Calculated properties

N on O's site with added H near the interface of amorphous Al2O3 on ZnO(11-20), 2.3 Å from interface 1 on the ZnO side; DFT (r2SCAN) (remark: one site in one model; shallow levels aren't counted; the passivant doesn't stay bonded at the defect); most stable defect charge state with the Fermi energy at the valence-band maximum of ZnO 1 e; charge state with the lowest formation energy for E_F at the CBM of ZnO 0.00 e